Computed values

Formula	Space group	System	Method	Remark	Result
Ga2O3 (amorphous)	-	Ga atom (with a share of the trapped electrons; neighbours O at 1.84, 1.94 and 1.95 Å; nearest metal Ga at 2.49 Å; 1.6 Å from the defect) at an O vacancy (charge 0; the missing O was bonded to 3 Ga; nearest metals Ga at 1.6 Å, Ga at 1.6 Å, Ga at 1.9 Å, Ga at 3.4 Å and Ga at 3.5 Å)	HSE06 ΔSCF on r²SCAN geometries	not checked against measurements; a learned potential made the glass	core-level Ga 2p binding-energy shift (relative to its element's mean in the defect-free film) 0.14 eV
amorphous InGaZnO4 of low density (5.24 g/cm³)	-	Ga atom (with a share of the trapped electrons; neighbours O at 1.84, 1.86 and 2.02 Å; nearest metal In at 2.64 Å; 1.48 Å from the defect) at an O vacancy (charge 0; the missing O was bonded to 1 In, 1 Ga and 2 Zn; nearest metals Ga at 1.5 Å, In at 1.9 Å, Zn at 2.4 Å, Zn at 2.5 Å and Zn at 3.6 Å)	LAK ΔSCF on r²SCAN geometries	not checked against measurements; a learned potential made the glass	core-level Ga 2p binding-energy shift (relative to its element's mean in the defect-free film) 0.14 eV
wurtzite gallium nitride	-	P_N–F_i center, charge -1, atom: Ga with 3 N at 1.94 Å and 1 P at 2.15 Å, 2.2 Å from the defect	PBEsol ΔSCF on r²SCAN geometries	such values missed their lab check, which had only other elements	core-level Ga 2p binding-energy shift (relative to the perfect crystal) -0.54 eV
amorphous 2:1:1 indium-gallium-zinc oxide	-	Ga atom (neighbours O at 1.81, 1.82 and 1.91 Å; H at 1.57 Å; nearest metal Ga at 2.85 Å; 1.57 Å from the defect) at an O vacancy holding two H (charge 0; as two H on metals; the missing O was bonded to 1 In, 1 Ga and 2 Zn; nearest metals In at 1.9 Å, Ga at 2.0 Å, Zn at 2.1 Å, Zn at 2.2 Å and Zn at 3.6 Å)	LAK ΔSCF on r²SCAN geometries	not checked against measurements; a learned potential made the glass	core-level Ga 2p binding-energy shift (relative to its element's mean in the defect-free film) -0.02 eV
amorphous In-Ga-Zn oxide (In:Ga:Zn = 4:2:3)	-	Ga atom (with a share of the trapped electrons; neighbours O at 1.85, 1.90 and 1.95 Å; nearest metal In at 2.61 Å; 2.29 Å from the defect) at interstitial H (charge -1; as a hydroxyl; nearest metals Zn at 2.3 Å, Ga at 2.3 Å, Zn at 2.6 Å, Zn at 2.7 Å and In at 2.7 Å)	LAK ΔSCF on r²SCAN geometries	not checked against measurements; a learned potential made the glass; metals trap two of the electrons, and in HSE06 such forms are almost never as stable as charge +1; without the cell's charged background, about 0.2 eV higher per unit of positive charge	core-level Ga 2p binding-energy shift (relative to its element's mean in the defect-free film) -0.16 eV
a-HfO2/a-InGaZn4O7 stack	-	Ga atom (bonded to 5 O at 1.84 to 2.26 Å; 1.8 Å into the amorphous InGaZn4O7 from the interface) in a stack	PBEsol ΔSCF on HSE06 geometries	atoms' shifts narrowly missed their lab check; one small model of the interface	core-level Ga 2p binding-energy shift (relative to the mean line inside the amorphous InGaZn4O7) -0.40 eV; initial-state part of the Ga 2p shift (relative to the mean line inside the amorphous InGaZn4O7) -0.39 eV; final-state (screening) part of the Ga 2p shift (relative to the mean line inside the amorphous InGaZn4O7) -0.01 eV
amorphous 3:1:2 indium-gallium-zinc oxide	-	Ga atom (neighbours O at 1.87, 1.89, 1.91, 1.97 and 2.07 Å; nearest metal Ga at 2.95 Å), pristine, quenched model 4	r²SCAN ΔSCF	not checked against measurements; a learned potential made the glass	core-level Ga 2p binding-energy shift (relative to its element's mean in the defect-free film) -0.30 eV
amorphous SiO2 on β-Ga2O3(001)	-	Ga atom (bonded to 5 O at 1.82 to 1.99 Å; 2.0 Å into the β-Ga2O3 from the interface) in a stack	r²SCAN ΔSCF on HSE06 geometries	atoms' shifts narrowly missed their lab check; one small model of the interface	core-level Ga 2p binding-energy shift (relative to the mean line inside the β-Ga2O3) 0.73 eV
amorphous 1:2:1 indium-gallium-zinc oxide	-	Ga atom (neighbours O at 1.86, 1.90 and 1.98 Å; H at 1.55 Å; nearest metal Zn at 2.86 Å; 1.55 Å from the defect) at an O vacancy holding one H (charge -1; as H on metal; the missing O was bonded to 3 Ga; nearest metals In at 1.6 Å, Zn at 1.7 Å, In at 2.6 Å, Ga at 2.7 Å and Zn at 3.9 Å)	r²SCAN ΔSCF	not checked against measurements; a learned potential made the glass; metals trap two of the electrons, and in HSE06 such forms are almost never as stable as charge +1; without the cell's charged background, about 0.2 eV higher per unit of positive charge	core-level Ga 2p binding-energy shift (relative to its element's mean in the defect-free film) -0.14 eV
zinc-blende gallium arsenide	-	Na_Ga defect, charge -2, atom: Ga with 4 As at 2.39 to 2.48 Å, 4.0 Å from the defect	r²SCAN ΔSCF	such values missed their lab check, which had only other elements; one k-point can split like atoms by about 0.3 eV	core-level Ga 2p binding-energy shift (relative to the perfect crystal) -0.54 eV; initial-state part of the Ga 2p shift (relative to the perfect crystal) -0.54 eV; final-state (screening) part of the Ga 2p shift (relative to the perfect crystal) 0.00 eV
amorphous 1:1:2 indium-gallium-zinc oxide	-	Ga atom (with a share of the trapped electrons; neighbours O at 1.90, 1.93 and 2.06 Å; nearest metal Zn at 2.67 Å; 3.5 Å from the defect) at an O vacancy holding one H (charge -1; as H on metal; the missing O was bonded to 2 Ga and 1 Zn; nearest metals Ga at 1.6 Å, Zn at 2.0 Å, In at 3.0 Å, Zn at 3.2 Å and Zn at 3.4 Å)	LAK ΔSCF on r²SCAN geometries	not checked against measurements; a learned potential made the glass; it may ionize in a larger cell; metals trap two of the electrons, and in HSE06 such forms are almost never as stable as charge +1; includes a lasting rearrangement of the glass; without the cell's charged background, about 0.2 eV higher per unit of positive charge	core-level Ga 2p binding-energy shift (relative to its element's mean in the defect-free film) -1.07 eV
amorphous Ga-Zn oxide (Ga:Zn = 1:1)	-	metal with a share of the trapped electrons at an O vacancy (charge 0)	LAK ΔSCF on r²SCAN geometries	not checked against measurements; a learned potential made the glass	core-level Ga 2p binding-energy shift (relative to its element's mean in the defect-free film, mean over 10 sites where that is Ga) -0.45 eV; core-level Ga 2p binding-energy shift (relative to its element's mean in the defect-free film, lowest of 10 sites where that is Ga) -0.67 eV; core-level Ga 2p binding-energy shift (relative to its element's mean in the defect-free film, highest of 10 sites where that is Ga) -0.13 eV; scatter (1σ) of the core-level Ga 2p binding-energy shift (over 10 sites where that is Ga) 0.17 eV; core-level Zn 2p binding-energy shift (relative to its element's mean in the defect-free film, mean over 5 sites where that is Zn) 0.07 eV; core-level Zn 2p binding-energy shift (relative to its element's mean in the defect-free film, lowest of 5 sites where that is Zn) -0.27 eV
amorphous 2:3:1 indium-gallium-zinc oxide	-	Ga atom (neighbours O at 1.79, 1.80, 1.87 and 1.91 Å; nearest metal Zn at 2.93 Å; 2.42 Å from the defect) at interstitial H (charge +1; as a hydroxyl; nearest metals Ga at 2.4 Å, Ga at 2.5 Å, Ga at 2.8 Å, Ga at 2.8 Å and In at 3.2 Å)	r²SCAN ΔSCF	not checked against measurements; a learned potential made the glass; without the cell's charged background, about 0.2 eV higher per unit of positive charge	core-level Ga 2p binding-energy shift (relative to its element's mean in the defect-free film) 0.48 eV
amorphous 1:4:1 indium-gallium-zinc oxide	-	Ga atom (neighbours O at 1.83, 1.86 and 1.92 Å; H at 1.55 Å; nearest metal Zn at 2.95 Å; 1.55 Å from the defect) at interstitial H (charge -1; as H on metal; nearest metals Ga at 1.6 Å, Ga at 2.9 Å, Ga at 3.1 Å, In at 3.2 Å and In at 3.2 Å)	r²SCAN ΔSCF	not checked against measurements; a learned potential made the glass; usually not the lowest form at this charge; includes a lasting rearrangement of the glass; without the cell's charged background, about 0.2 eV higher per unit of positive charge	core-level Ga 2p binding-energy shift (relative to its element's mean in the defect-free film) -0.42 eV
amorphous 2:2:1 indium-gallium-zinc oxide	-	Ga atom (neighbours O at 1.86, 1.87, 1.89 and 1.91 Å; nearest metal Ga at 2.85 Å; 2.8 Å from the defect) at interstitial H (charge +1; as a hydroxyl; nearest metals Ga at 2.4 Å, Zn at 2.5 Å, Ga at 2.5 Å, Ga at 2.8 Å and In at 2.9 Å)	HSE06 ΔSCF on r²SCAN geometries	not checked against measurements; a learned potential made the glass; includes a lasting rearrangement of the glass; without the cell's charged background, about 0.2 eV higher per unit of positive charge	core-level Ga 2p binding-energy shift (relative to its element's mean in the defect-free film) -0.11 eV
amorphous 1:3:2 indium-gallium-zinc oxide	-	Ga atom (neighbours O at 1.81, 1.82 and 1.84 Å; H at 1.69 Å; nearest metal Ga at 2.99 Å; 1.69 Å from the defect) at an O vacancy holding one H (charge +1; as H on metal; the missing O was bonded to 3 Ga; nearest metals Ga at 1.7 Å, Ga at 1.9 Å, Ga at 2.0 Å, Zn at 3.5 Å and Zn at 3.5 Å)	r²SCAN ΔSCF	not checked against measurements; a learned potential made the glass; without the cell's charged background, about 0.2 eV higher per unit of positive charge	core-level Ga 2p binding-energy shift (relative to its element's mean in the defect-free film) 0.21 eV
amorphous 2:1:2 indium-gallium-zinc oxide	-	Ga atom (with a share of the trapped electrons; neighbours O at 1.90, 1.91 and 1.92 Å; nearest metal Ga at 2.57 Å; 1.36 Å from the defect) at an O vacancy (charge 0; the missing O was bonded to 2 Ga and 1 Zn; nearest metals Ga at 1.4 Å, Ga at 1.7 Å, Zn at 2.0 Å, Zn at 3.0 Å and In at 3.2 Å)	LAK ΔSCF on r²SCAN geometries	not checked against measurements; a learned potential made the glass	core-level Ga 2p binding-energy shift (relative to its element's mean in the defect-free film) -0.04 eV
pseudomorphic Al0.25Ga0.75N on GaN(0001)	-	Ga atom (bonded to 4 N at 1.95 to 1.96 Å; 6.2 Å into the GaN from the interface at the Ga face (0001) of GaN) in a stack	r²SCAN ΔSCF on HSE06 geometries	atoms' shifts narrowly missed their lab check; one small model of the interface; the alloy is an ordered stand-in	core-level Ga 2p binding-energy shift (relative to the mean line inside the GaN) 0.00 eV
amorphous 3:1:1 indium-gallium-zinc oxide	-	Ga atom (neighbours O at 1.84, 1.87, 1.87, 1.98 and 2.20 Å; nearest metal Ga at 2.96 Å), pristine, quenched model 2	LAK ΔSCF on r²SCAN geometries	not checked against measurements; a learned potential made the glass	core-level Ga 2p binding-energy shift (relative to its element's mean in the defect-free film) 0.12 eV
amorphous 4:1:1 indium-gallium-zinc oxide	-	Ga atom (neighbours O at 1.82, 1.82, 1.84 and 1.96 Å; nearest metal Zn at 2.95 Å; 2.44 Å from the defect) at interstitial H (charge +1; as a hydroxyl; nearest metals Ga at 2.4 Å, In at 2.7 Å, In at 2.7 Å, Ga at 2.9 Å and Ga at 3.1 Å)	r²SCAN ΔSCF	not checked against measurements; a learned potential made the glass; without the cell's charged background, about 0.2 eV higher per unit of positive charge	core-level Ga 2p binding-energy shift (relative to its element's mean in the defect-free film) 0.30 eV
amorphous Ga-Zn mixed oxide with a molar Ga-to-Zn ratio of 5:1	-	Ga atom (with a share of the trapped electrons; neighbours O at 1.97, 1.98, 1.99 and 2.05 Å; nearest metal Ga at 2.64 Å; 1.64 Å from the defect) at an O vacancy (charge 0; the missing O was bonded to 3 Ga; nearest metals Ga at 1.6 Å, Ga at 1.6 Å, Ga at 2.3 Å, Ga at 3.3 Å and Ga at 3.7 Å)	LAK ΔSCF on r²SCAN geometries	not checked against measurements; a learned potential made the glass	core-level Ga 2p binding-energy shift (relative to its element's mean in the defect-free film) -0.04 eV
amorphous 1:1:4 indium-gallium-zinc oxide	-	Ga atom (with a share of the trapped electrons; neighbours O at 1.86, 1.89 and 1.90 Å; nearest metal Zn at 2.66 Å; 1.41 Å from the defect) at an O vacancy (charge 0; the missing O was bonded to 2 Ga and 1 Zn; nearest metals Ga at 1.4 Å, Ga at 1.6 Å, Zn at 1.7 Å, Ga at 3.1 Å and Ga at 3.5 Å)	HSE06 ΔSCF on r²SCAN geometries	not checked against measurements; a learned potential made the glass	core-level Ga 2p binding-energy shift (relative to its element's mean in the defect-free film) -0.30 eV
a-Al2O3/a-In3GaZn2O8 stack	-	Ga atom (bonded to 5 O at 1.88 to 2.06 Å; 4.1 Å into the amorphous In3GaZn2O8 from the interface) in a stack	r²SCAN ΔSCF on HSE06 geometries	atoms' shifts narrowly missed their lab check; one small model of the interface	core-level Ga 2p binding-energy shift (relative to the mean line inside the amorphous In3GaZn2O8) -0.11 eV
quartz (silica)	P3221, #154	Ga_Si–Ge_Si center, charge -1, atom: Ga with 4 O at 1.81 to 1.83 Å, part of the defect	PBEsol ΔSCF on r²SCAN geometries	such values missed their lab check, which had only other elements	core-level Ga 2p binding-energy shift (relative to Ga on Si's site at charge -1) 0.03 eV